Computed values

AuSi₂P₃ (Imm2) by HSE -> calculated band gap Eg 0.0 eV
ZnMn₄O₅ (P3m1) by r2SCAN+U -> cell volume per atom 13 Å³/atom
Rb₂Tl₈S₅ (P1) by GGA-PBEsol -> ΔHf -0.5 eV atom⁻¹
U2TiO6 (Ccce) by r²SCAN -> calculated Eg (direct) 0.60 eV
CsBaSb (P4/nmm) by r2SCAN+rVV10 -> cell volume per atom 52 Å³/atom
CuPt-ordered InAs₀.₅P₀.₅ (R3m) by r2SCAN+rVV10 -> ΔHf -0.3 eV atom⁻¹
Lu₃AgN (Pm-3m) by r²SCAN -> ρ 10.76 g/cm3, cohesive energy per atom 5.00 eV atom⁻¹, density of states at the Fermi energy 0.47 per eV per atom
GdBO3 (P21/m) by r²SCAN -> ρ 6.22 g/cm3, decomposition energy (negative if stable) 52 meV per atom, cohesive energy per atom 7.00 eV atom⁻¹
MgPtTe₂Br₂ (P-3m1) by r2SCAN+rVV10 -> cell volume per atom 28 Å³/atom
niobium(IV) telluride (P2/m) by r2SCAN+rVV10 -> ρ 7.08 g/cm3, decomposition energy (negative if stable) 27 meV per atom, cohesive energy per atom 4.45 eV atom⁻¹, density of states at the Fermi energy 0.40 per eV per atom; vs measured: NbTe2 (C2/m): density = 7.6 g/cm³
ZnMn4S5 (I-4m2) by r2SCAN+rVV10 -> maximum local magnetic moment 4.09 μB, magnetisation μ0M 0.00 T, FM stabilisation energy against the most favourable competing order -194 meV per magnetic atom
YHfO₂N (Cm) by r²SCAN -> ρ 8.08 g/cm3, decomposition energy (negative if stable) 86 meV per atom, cohesive energy per atom 7.28 eV atom⁻¹
Bi₂Cd₃O₆ (P-1) by r²SCAN -> ρ 7.87 g/cm3, decomposition energy (negative if stable) 94 meV per atom, cohesive energy per atom 3.44 eV atom⁻¹
LiCo₂O₄ (P2/m) by spin-polarised G₀W₀@HSE06 -> energy of the lowest unoccupied d state relative to the CBM (G0W0 on HSE06) 0.00 eV
hexagonal Li2O2 (P63/mmc) by r²SCAN -> energy cost of O₂ loss 0.33 eV per molecule, first-step weight loss due to O₂ release 34.9 %
CsRbO (Pmn2₁) by r²SCAN -> ρ 4.49 g/cm3, cohesive energy per atom 2.47 eV atom⁻¹
Ni7Te3 (I4/mmm) by r2SCAN+rVV10 -> ρ 9.15 g/cm3, decomposition energy (negative if stable) 139 meV per atom, cohesive energy per atom 4.18 eV atom⁻¹, density of states at the Fermi energy 0.93 per eV per atom
Eu₂AlH₆Cl (P-3m1) by r²SCAN -> ΔHf -0.7 eV atom⁻¹
Mg₂NiMnO₄ (Cc) by r2SCAN+U -> maximal altermagnetic spin-splitting energy 0.07 eV, energy of the lowest non-altermagnetic order relative to the lowest altermagnetic order 14.9 meV per magnetic atom
Ba₃Hf₂O₇ (I4/mmm) by HSE -> calculated Eg (direct) 5.28 eV, calculated Eg^SOC 5.16 eV, ρ 7.72 g/cm3, decomposition energy (negative if stable) -1 meV per atom
Ba₂ZrGeO₆ (R-3m) by r²SCAN -> net magnetic moment μ 0.0 μ_B/atom
La₂MnRhO₆ (P2₁/c) by r2SCAN+U -> ΔHf -2.7 eV atom⁻¹
K₄PbO₄ (P-42₁c) by r²SCAN -> ΔHf -1.4 eV atom⁻¹
Ca2ThBr6 (P3m1) by rev-vdW-DF2 -> ΔHf -1.9 eV atom⁻¹
Cu₆S₅ (P-3m1) by r²SCAN -> ρ 5.06 g/cm3, decomposition energy (negative if stable) 109 meV per atom, cohesive energy per atom 3.64 eV atom⁻¹, density of states at the Fermi energy 0.53 per eV per atom
NaAlF4 (Cmcm) by TASK -> calculated band gap Eg 10.8 eV
CsRbPd₂F₆ (Fm-3m) by r²SCAN -> ρ 5.55 g/cm3, cohesive energy per atom 3.63 eV atom⁻¹
KMnCl₄ (R-3) by r2SCAN+U -> ρ 2.39 g/cm3, decomposition energy (negative if stable) 32 meV per atom
LaRhSi (P4/nmm) by r2SCAN+rVV10 -> maximum local magnetic moment 0.05 μB, FM stabilisation energy against the most favourable competing order 4.4 meV per magnetic atom
K₂MgSc₂S₅ (R3m) by r2SCAN+rVV10 -> ρ 2.67 g/cm3, decomposition energy (negative if stable) 34 meV per atom, cohesive energy per atom 4.70 eV atom⁻¹
manganese(II) metavanadate (C2/m) by r2SCAN+U -> ΔHf -2.3 eV atom⁻¹
La₂(CN₂)₃ (C2/m) by r²SCAN -> cell volume per atom 18 Å³/atom